Calculated properties

w-GaN with Mg at 6.25% of the metal sites and charge-balancing vacancies at 2.08% of the N sites, stress-free, one quasi-random Ga45Mg3N47 cell, lowest unconstrained path found for polarization reversal in 48 formula units | r2SCAN (remark: not checked against measurements) | energy barrier for polarization reversal: 94.4 meV per formula unit
Y/Ta co-substituted Pca2₁ ZrO₂ (Y on 3.12% of cation sites, Ta on 3.12% of cation sites), stress-free, one quasi-random Zr30YTaO64 cell, lowest unconstrained path found for polarization reversal in 32 formula units | HSE06 on r2SCAN+rVV10 geometries (remark: not checked against measurements) | energy barrier for polarization reversal: 33.3 meV per formula unit
HfO₂ (polar orthorhombic Pca2₁) doped with Ca on 3.12% of the cation sublattice and charge-balanced by vacancies on 1.56% of O sites, (111) film at -2% biaxial strain, one quasi-random Hf31CaO63 cell, uniform polarization reversal through the tetragonal structure | HSE06 on r2SCAN+rVV10 geometries (remark: not checked against measurements; the tetragonal structure is no minimum here, so the path may pass by others) | energy barrier for polarization reversal: 48.0 meV per formula unit
polar orthorhombic (Pca21) Hf0.5Zr0.5O2, (111) film at -1% biaxial strain, one quasi-random Hf16Zr16O64 cell, uniform polarization reversal with oxygen crossing the cation planes, through Pbcm | r2SCAN+rVV10 (remark: not checked against measurements) | energy barrier for polarization reversal: 143.1 meV per formula unit | Psp (half the switching charge along c): 66.2 μC/cm² | OOP spontaneous polarization: 39.1 μC/cm²
polar orthorhombic (Pca21) HfO2 with Ce on 6.25% of the cation sites, (111) film at +3% biaxial strain, one quasi-random Hf30Ce2O64 cell, uniform polarization reversal with the polar and spacer layers swapping roles | HSE06 on r2SCAN+rVV10 geometries (remark: not checked against measurements; may be too low, as this method's own top may lie elsewhere) | energy barrier for polarization reversal: 8.9 meV per formula unit
wurtzite Al₀.₇₅Sc₀.₂₅N doped with 16.7% In on the cation sites, stress-free, one quasi-random Al28Sc12In8N48 cell, lowest unconstrained path found for polarization reversal in 48 formula units | r2SCAN (remark: not checked against measurements) | energy barrier for polarization reversal: 73.1 meV per formula unit
wurtzite GaN doped with 4.17% B on the cation sites, stress-free, one quasi-random Ga46B2N48 cell, lowest unconstrained path found for polarization reversal in 48 formula units | r2SCAN (remark: not checked against measurements) | energy barrier for polarization reversal: 108.6 meV per formula unit
polar Pca2₁ phase of ZrO₂ with 6.25 cat.% Ce, (001) film at -2% biaxial strain, one quasi-random Zr30Ce2O64 cell, uniform polarization reversal through the tetragonal structure | r2SCAN (remark: not checked against measurements) | energy barrier for polarization reversal: 34.4 meV per formula unit | relative energy of the reversed state (initial state = 0, dopants not redistributed): 2.8 meV per formula unit | Psp (half the switching charge along c): 55.8 μC/cm²
polar orthorhombic (Pca21) HfO2 with Dy on 12.5% of the cation sites and compensating vacancies on 3.12% of the O sites, stress-free, one quasi-random Hf28Dy4O62 cell, uniform polarization reversal with the polar and spacer layers swapping roles | PBEsol (remark: not checked against measurements) | energy barrier for polarization reversal: 47.1 meV per formula unit | relative energy of the reversed state (initial state = 0, dopants not redistributed): 41.7 meV per formula unit | Psp (half the switching charge along c): 42.6 μC/cm²
wurtzite AlN doped with 16.7% In on the cation sites, stress-free, one quasi-random Al40In8N48 cell, uniform polarization reversal through the layered hexagonal structure | PBEsol (remark: not checked against measurements) | energy barrier for polarization reversal: 279.3 meV per formula unit | relative energy of the reversed state (initial state = 0, dopants not redistributed): 0.2 meV per formula unit | Psp (half the switching charge along c): 129.9 μC/cm²
Y/Nb co-substituted Pca2₁ ZrO₂ (Y on 6.25% of cation sites, Nb on 6.25% of cation sites), stress-free, one quasi-random Zr28Y2Nb2O64 cell, uniform polarization reversal with oxygen crossing the cation planes, through Pbcm | r2SCAN (remark: not checked against measurements) | energy barrier for polarization reversal: 135.0 meV per formula unit | relative energy of the reversed state (initial state = 0, dopants not redistributed): 0.7 meV per formula unit | Psp (half the switching charge along c): 68.2 μC/cm²
polar orthorhombic (Pca21) Hf0.5Zr0.5O2 with Ca on 3.12% of the cation sites and compensating vacancies on 1.56% of the O sites, (001) film at +1% biaxial strain, one quasi-random Zr16Hf15CaO63 cell, uniform polarization reversal with oxygen crossing the cation planes, through Pbcm | HSE06 on r2SCAN+rVV10 geometries (remark: not checked against measurements) | energy barrier for polarization reversal: 184.8 meV per formula unit
Gd/Nb co-substituted Pca2₁ HfO₂ (Gd on 12.5% of cation sites, Nb on 12.5% of cation sites), stress-free, one quasi-random Hf24Gd4Nb4O64 cell, uniform polarization reversal with oxygen crossing the cation planes, through Pbcm | r2SCAN (remark: not checked against measurements) | energy barrier for polarization reversal: 143.4 meV per formula unit | relative energy of the reversed state (initial state = 0, dopants not redistributed): 0.9 meV per formula unit | Psp (half the switching charge along c): 69.2 μC/cm²
wurtzite GaN with Lu on 8.33% of the cation sites, (0001) film at +1% biaxial strain, one quasi-random Ga44Lu4N48 cell, uniform polarization reversal through the layered hexagonal structure | HSE06 on r2SCAN+rVV10 geometries (remark: not checked against measurements) | energy barrier for polarization reversal: 471.1 meV per formula unit
Hf₀.₅Zr₀.₅O₂ (polar orthorhombic Pca2₁) doped with Sc on 6.25% of the cation sublattice and charge-balanced by vacancies on 1.56% of O sites, (001) film at +2% biaxial strain, one quasi-random Hf15Zr15Sc2O63 cell, uniform polarization reversal with oxygen crossing the cation planes, through Pbcm | PBEsol (remark: not checked against measurements) | energy barrier for polarization reversal: 153.6 meV per formula unit | relative energy of the reversed state (initial state = 0, dopants not redistributed): 2.6 meV per formula unit | Psp (half the switching charge along c): 68.9 μC/cm²
Lu/Nb co-substituted Pca2₁ ZrO₂ (Lu on 12.5% of cation sites, Nb on 12.5% of cation sites), stress-free, one quasi-random Zr24Lu4Nb4O64 cell, lowest unconstrained path found for polarization reversal in 32 formula units | PBEsol (remark: not checked against measurements) | energy barrier for polarization reversal: 25.8 meV per formula unit
wurtzite AlN doped with 33.3% Er on the cation sites, stress-free, one quasi-random Al32Er16N48 cell, uniform polarization reversal through the layered hexagonal structure | LDA (remark: not checked against measurements) | energy barrier for polarization reversal: 162.2 meV per formula unit | relative energy of the reversed state (initial state = 0, dopants not redistributed): 1.8 meV per formula unit | Psp (half the switching charge along c): 107.7 μC/cm²
wurtzite GaN with Y on 8.33% of the cation sites, (0001) film at +2% biaxial strain, one quasi-random Ga44Y4N48 cell, uniform polarization reversal through the layered hexagonal structure | r2SCAN (remark: not checked against measurements) | energy barrier for polarization reversal: 416.7 meV per formula unit | relative energy of the reversed state (initial state = 0, dopants not redistributed): 0.4 meV per formula unit
Ga/Ta co-substituted Pca2₁ Hf₀.₅Zr₀.₅O₂ (Ga on 6.25% of cation sites, Ta on 6.25% of cation sites), stress-free, one quasi-random Hf14Zr14Ga2Ta2O64 cell, uniform polarization reversal through the tetragonal structure | PBEsol (remark: not checked against measurements) | energy barrier for polarization reversal: 37.3 meV per formula unit | relative energy of the reversed state (initial state = 0, dopants not redistributed): 2.2 meV per formula unit | Psp (half the switching charge along c): 50.4 μC/cm²
wurtzite AlN doped with 4.17% La on the cation sites, stress-free, one quasi-random Al46La2N48 cell, lowest unconstrained path found for polarization reversal in 48 formula units | HSE06 on r2SCAN+rVV10 geometries (remark: not checked against measurements) | energy barrier for polarization reversal: 75.8 meV per formula unit
orthorhombic Pca2₁ HfO₂, stress-free, lowest unconstrained path found for polarization reversal in 32 formula units | r2SCAN (remark: not checked against measurements) | energy barrier for polarization reversal: 65.4 meV per formula unit
polar o-phase of ZrO₂ (Pca2_1) with Sn substituting 6.25% of the cations and 3.12% of the O sites left vacant without charge compensation, stress-free, one quasi-random Zr30Sn2O62 cell, uniform polarization reversal with oxygen crossing the cation planes, through Pbcm | LDA (remark: not checked against measurements) | energy barrier for polarization reversal: 112.0 meV per formula unit | relative energy of the reversed state (initial state = 0, dopants not redistributed): 0.0 meV per formula unit | Psp (half the switching charge along c): 65.0 μC/cm²
HfO₂ (polar orthorhombic Pca2₁) doped with B on 6.25% of the cation sublattice and charge-balanced by vacancies on 1.56% of O sites, stress-free, one quasi-random Hf30B2O63 cell, lowest unconstrained path found for polarization reversal in 32 formula units | r2SCAN (remark: not checked against measurements) | energy barrier for polarization reversal: 64.8 meV per formula unit
wurtzite-structure Al₀.₆₇Sc₀.₃₃N with 6.25% cation-site occupancy by titanium and 2.08% charge-compensating metal-site vacancies, stress-free, one quasi-random Al28Sc16Ti3N48 cell, uniform polarization reversal through the layered hexagonal structure | HSE06 on r2SCAN+rVV10 geometries (remark: not checked against measurements) | energy barrier for polarization reversal: 41.3 meV per formula unit